Calculated properties

DFT-PBEsol run on Cr1 Mn1 Ta4 (space group P4/mmm) finished: V/N = 15 Å3/atom
HSE12s run on (11-20)-oriented F6 K1 P1 surface (space group R-3), thickness t = 11.0 Å finished: computed smallest direct gap = 10.45 eV
DFT-r2SCAN run on stannite Cu2HgGeS4 (space group I-42m), Bi_{S}, substituted fraction x = 1/16 finished: cell parameter a = 5.543 Å, c-axis lattice parameter = 10.67 Å, average distance from the dopant site to its 4 nearest neighbors = 2.666 Å, change in average atomic volume = 2.889 %
DFT-HSE06 run on ordered W0.5Mo0.5Ru2Ir (space group Amm2), Mo_{Ir}^×, supercell of 32 atoms finished: DOS within ~0.4 eV of EF = 0.494 states/eV per atom
MGGAC run on Mo4 Nb1 S1 Se9, Mo_{Se}^× (site 2 of 5) in a sheet, supercell of 30 atoms finished: DOS within ~0.4 eV of EF = 0.079 states/eV per atom
DFT-HSE06 run on As1 Mn1 O1 Rh1 (space group P4/nmm) finished: DOS within ~0.4 eV of EF = 0.162 states/eV per atom, largest on-site spin moment = 4.078 μB
N12 run on Ca2Ga2O5 (space group Ima2) (remark: doubtful) finished: hole effective mass (harmonic mean over directions) = 1.188 m₀
DFT-HSE06 run on Al3 Sc1 Se4 Te2 (space group C2) finished: computed E_gap = 1.1 eV
DD-r2SCANH run on NaRuF6 (space group R-3) finished: computed maximum gap around the Fermi energy = 7.832 eV, computed energy separation between the highest filled and lowest empty states = 7.832 eV, largest on-site spin moment = 2.472 μB
DFT-PBEsol run on Ru1 Ta1 Zr1, (110) film, thickness ≈ 11 Å, Rh substituted for the outermost Ru finished: DOS within ~0.2 eV of EF = 0.871 states/eV per atom
DFT-PBEsol run on (1 0 0)-oriented Ce2 H1 Li1 O3 surface (space group Immm), thickness t = 5.2 Å finished: magnetization M = 0.2 μ_B/atom
HISS run on Al4 Au3 Mg1 Sr2 (space group P-4m2), Sr_{i}^×, supercell of 30 atoms finished: DOS within ~0.4 eV of EF = 0.350 states/eV per atom
DFT-HSE06 run on (0 1 0)-oriented As5 B1 Ga2 In2 surface (space group Cm), thickness t = 4.0 Å finished: average nearest-neighbor distance = 2.284 Å, slab thickness between the outermost nuclei = 3.486 Å, shortest interatomic contact = 1.985 Å
DFT-HSE06 run on Al1 In2 N6 Sc3 (space group Pm), V_{N}^× (site 2 of 6), relative to the pure elements, supercell of 48 atoms (remark: doubtful: it includes the strain energy of another functional's geometry) finished: ΔEf = 3.2 eV
DFT-r2SCAN run on (0 0 1)-oriented Cu1 Ge1 Zr1 surface (space group Pnma), thickness t = 14.6 Å finished: electron work function = 3.4 eV
rev-vdW-DF2 run on V2AlC MAX phase (space group P63/mmc), Sb_{Al}, substituted fraction x = 1/8 finished: DOS within ~0.4 eV of EF = 0.596 states/eV per atom
DFT (LDA) run on TiSbSe4 (space group C2/m) finished: minimum optical phonon frequency ω_min at the Γ point (imaginary modes negative) = 57.17 1/cm
DFT-PBEsol run on (0 1 0)-oriented Al1 Cu4 Ti2 W1 surface (space group P21/m), thickness t = 6.7 Å finished: DOS within ~0.2 eV of EF = 0.758 states/eV per atom
optPBE-vdW run on B1 Pt2 (space group P63/mmc) finished: DOS within ~0.2 eV of EF = 0.571 states/eV per atom
DFT-HSE06 run on Pd3Au8 (space group C2/m), neutral Au vacancy (site 1 of 4), 33-atom cell, Au-rich (remark: doubtful: it includes the strain energy of another functional's geometry) finished: ΔEf = 1.0 eV
DFT-PBEsol run on Ba1 Bi1 O3 (space group R3), Pb_{Bi} (site 2 of 2), substituted fraction x = 1/8 finished: total spin magnetic moment of the cell = 1 μB, largest on-site spin moment = 0.068 μB
PET-OMat-S (machine-learned potential) run on (1 0 1)-oriented B2 Mn3 surface (space group P4/mbm), thickness t = 7.7 Å finished: γ_surf = 3.1 J/m^2
HSEsol run on YZrZn2, (110) film, about 7 Å thick (on the ordered crystal's own axes), with La for the outermost Y finished: electron work function = 3.2 eV
vdW-DF run on Cr1 Cs1 F6 Rb2 (space group Fm-3m) (remark: doubtful: it includes the strain energy of another functional's geometry) finished: energy relative to the composition-weighted average of Rb3CrF6 and Cs3CrF6 in their Fm-3m forms = 46.48 meV per atom
DFT-PBEsol run on AlB2-type HfB2 (space group P6/mmm) finished: DOS within ~0.4 eV of EF = 0.098 states/eV per atom
DFT-HSE06 run on ScNbO4 (space group C2/c), (110) surface, 9.0 Å film finished: electron affinity χ = 2.2 eV
rev-vdW-DF2 run on Au5Zn2Al2 (space group C2/m), (110) surface, 8.2 Å film finished: electron work function = 4.9 eV
HLE17 run on Al3 Ir1 (space group P63/mmc) finished: DOS within ~0.4 eV of EF = 0.218 states/eV per atom
BEEF-vdW run on Ti3C2O (space group C2/m), (010) surface, 4.5 Å film finished: DOS within ~0.2 eV of EF = 0.344 states/eV per atom
MS1 run on Ti3Al (space group P63/mmc), Nb substituting for Al, 1 in 6 (remark: doubtful: it includes the strain energy of another functional's geometry) finished: substitution energy = 1.8 eV
DFT-r2SCAN run on Se3 Y1 Zr1 (space group P-1) finished: DOS within ~0.4 eV of EF = 0.464 states/eV per atom
DFT-HSE06 run on Hg1 Tl1, (110) film, thickness ≈ 11 Å, Li substituted for the outermost Hg finished: electron work function = 3.4 eV